Calculated properties

r²SCAN predicts that Ca2ThS3 [C2/m] has a cell volume per atom of 23.0 Å^3/atom.